DFT results

Crystal  Space group  System  Method  Remark  Result
Co2FeGeO6  R3, no. 146  temperature: 600 K  r2SCAN+U  -  lattice thermal conductivity 7.0 W/(m K); isotopically pure lattice thermal conductivity 7.0 W/(m K); lattice thermal conductivity in 100 nm grains 5.0 W/(m K); lattice thermal diffusivity 1.8 mm²/s; isochoric heat capacity 3.95 MJ/(m³ K); heat capacity weighted anharmonic linewidth percent of frequency 2.6
Ba3Fe2O8  C2/m, no. 12  -  r2SCAN+U  -  energy above hull 106 meV/atom; density 5.33 g/cm³
Nb2Co2GaSb  I-42d, no. 122  -  r²SCAN  -  rms displacement at 298 K (Nb, c) 0.058 Å; rms displacement at 298 K (Nb, perpendicular to c) 0.058 Å; rms displacement at 298 K (Co, c) 0.060 Å; rms displacement at 298 K (Co, perpendicular to c) 0.059 Å; rms displacement at 298 K (Ga, c) 0.064 Å; rms displacement at 298 K (Ga, perpendicular to c) 0.068 Å
La4TiO4Se4  C2/m  -  r²SCAN  -  energy above hull 17 meV/atom; cohesive energy 6.20 eV/atom; density 5.68 g/cm³
LiYbP4O12  C2/c, no. 15  temperature: 300 K  r²SCAN  -  frequency below which heat is carried in 100 nm grains (50%) 60 cm-1; frequency below which heat is carried in 100 nm grains (90%) 411 cm-1
BaS3  P21212, no. 18  temperature: 300 K  r2SCAN+rVV10  -  lattice thermal conductivity within one 100 nm grain (a) 0.78 W/(m K); lattice thermal conductivity within one 100 nm grain (b) 0.79 W/(m K); lattice thermal conductivity within one 100 nm grain (c) 0.81 W/(m K)
Sr2Ti6O13  C2/m, no. 12  -  r2SCAN+U  -  rms displacement along one axis at 298 K (Sr) 0.115 Å; rms displacement along one axis at 298 K (Ti) 0.066 Å; rms displacement along one axis at 298 K (O) 0.088 Å
Ca5Al2Si2N8  Pbcn, no. 60  -  r²SCAN  -  highest mode slope 7.5 cm-1/GPa; highest mode Gruneisen parameter 1.08; least Gruneisen parameter of modes from 50 cm-1 0.0; bulk modulus 137 GPa
Cu2Sc2O5  Pna21, no. 33  -  r²SCAN  -  rms displacement along one axis at 0 K (Cu) 0.041 Å; rms displacement along one axis at 0 K (Sc) 0.042 Å; rms displacement along one axis at 0 K (O) 0.054 Å
Ti3Sn  Cmcm, no. 63  -  r²SCAN  -  rms displacement along one axis at 298 K (Ti) 0.082 Å; rms displacement along one axis at 298 K (Sn) 0.073 Å
VSe3  P21/m, no. 11  temperature: 600 K  r2SCAN+rVV10  -  lattice thermal conductivity within one 100 nm grain (a) 0.36 W/(m K); lattice thermal conductivity within one 100 nm grain (b) 3.3 W/(m K); lattice thermal conductivity within one 100 nm grain (c) 0.41 W/(m K)
SnGeS3  P21/c  holes  HSE06 + spin-orbit coupling  -  highest power factor over relaxation time (300 K) 5.1 ×10¹⁰ W/(m K² s); highest power factor over relaxation time (600 K) 14 ×10¹⁰ W/(m K² s); highest power factor over relaxation time (900 K) 24 ×10¹⁰ W/(m K² s)
RbMnCl3·2H2O  P-1, no. 2  -  r2SCAN+U  has imaginary modes; without LO-TO splitting  top optical phonon 3636 cm⁻¹
D022 VAl3  -  -  r²SCAN  -  thermal pressure at 300 K (a) 3.5 MPa/K; thermal pressure at 300 K (b) 3.5 MPa/K; thermal pressure at 300 K (c) 3.9 MPa/K
BaSi6N8  Imm2, no. 44  -  r²SCAN  -  strongest Raman line 945 cm-1; strongest Raman line percent of area 15; strongest Raman line efficiency 23 ×10⁻⁹ per cm per sr; total Raman efficiency 160 ×10⁻⁹ per cm per sr; mean electronic permittivity 4.43
ordered Hg0.5Zn0.5Te  Cm, no. 8  electrons  HSE06 + spin-orbit coupling  -  highest power factor over relaxation time (300 K) 0.96 ×10¹⁰ W/(m K² s); highest power factor over relaxation time (600 K) 2.6 ×10¹⁰ W/(m K² s); highest power factor over relaxation time (900 K) 5.0 ×10¹⁰ W/(m K² s)
Pd4Se  P-421c, no. 114  -  r²SCAN  -  rms displacement along one axis at 0 K (Pd) 0.040 Å; rms displacement along one axis at 0 K (Se) 0.039 Å
Ba2ScTaS6  P21/c  holes  r2SCAN + spin-orbit coupling  The undoped crystal's own electrons and holes change the coefficient by 10 μV/K or more up to 10¹⁹ per cm³ at 900 K, and the second set's often at heavier doping and lower temperature too. Those values, of which some even have their sign reversed, hang on the gap, and on giving electrons and holes the same relaxation time. r2SCAN usually makes a gap too narrow. HSE06 gives these bands a gap of 1.47 eV  Seebeck coefficient at 300 K (doping 1e+18 per cm³) 669 μV/K; Seebeck coefficient at 300 K (doping 1e+19 per cm³) 472 μV/K; Seebeck coefficient at 300 K (doping 1e+20 per cm³) 282 μV/K; Seebeck coefficient at 300 K (doping 1e+21 per cm³) 115 μV/K
monoclinic double perovskite Sr2CaMoO6  -  electrons  HSE06 + spin-orbit coupling  -  highest power factor over relaxation time (300 K) 14 ×10¹⁰ W/(m K² s); highest power factor over relaxation time (600 K) 34 ×10¹⁰ W/(m K² s); highest power factor over relaxation time (900 K) 44 ×10¹⁰ W/(m K² s)
Y3Ni6Al2  Im-3m  -  r²SCAN  -  phonon energy below which half of the resistivity at 77 K lies 16 meV
MnGeO4  Cmmm, no. 65  temperature: 300 K  r2SCAN+U  -  lattice thermal conductivity 48 W/(m K); isotopically pure lattice thermal conductivity 50 W/(m K); lattice thermal conductivity in 100 nm grains 25 W/(m K); lattice thermal diffusivity 16 mm²/s; isochoric heat capacity 3.04 MJ/(m³ K); heat capacity weighted anharmonic linewidth percent of frequency 0.75
YGaIrO6  P-31c, no. 163  -  r²SCAN  -  rms displacement along one axis at 0 K (Y) 0.037 Å; rms displacement along one axis at 0 K (Ga) 0.038 Å; rms displacement along one axis at 0 K (Ir) 0.026 Å; rms displacement along one axis at 0 K (O) 0.054 Å
Sr5Bi2Te2S6  P-3m1, no. 164  electrons  HSE06 + spin-orbit coupling  -  Seebeck coefficient at 900 K (doping 1e+18 per cm³) -336 μV/K; Seebeck coefficient at 900 K (doping 1e+19 per cm³) -220 μV/K; Seebeck coefficient at 900 K (doping 1e+20 per cm³) -91 μV/K
V2MoF8  C2/m, no. 12  temperature: 600 K  r2SCAN+U  -  frequency below which heat is carried (50%) 61 cm-1; frequency below which heat is carried (90%) 235 cm-1